| Crystal | Space group | Case | Theory | Remark | Result |
|---|---|---|---|---|---|
| rhombohedral ordered Mg0.2Zn0.8S0.6Se0.4 | #160 | +2.4% uniaxial deformation along [1-100], cell otherwise fixed | PBE | - | average nearest-neighbor distance 2.420 Å; minimum first-shell distance around S 2.366 Å; longest S bond length in the first coordination shell 2.483 Å |
| cubic RuPbO3 | #221 | under 7.5 GPa pressure | PBE | - | unit cell dimension a 3.928 Å; D_calc 9.759 g/cm3; average nearest-neighbor distance 2.127 Å; minimum first-shell distance around Ru 1.964 Å; longest Ru bond length in the first coordination shell 1.964 Å; relative volume variation -4.133 % |
| tetragonal B4Sb2AsP | #111 | - | PBE+D3(BJ) | - | electron effective mass 0.31 m₀ |
| orthorhombic ordered RuGe0.5Si0.5 | #31 | - | MS2 | doubtful: it includes the strain energy of another functional's geometry | formation energy per atom -0.37 eV per atom |